Simulation summary

r²SCAN gives Ag2 Co8 Nb5 Ti1 [No. 10] (remark: doubtful) a ΔH_mix relative to Ti3Co4Ag (R-3m) and Nb3Co4Ag (R-3m) of -17.48 meV atom⁻¹.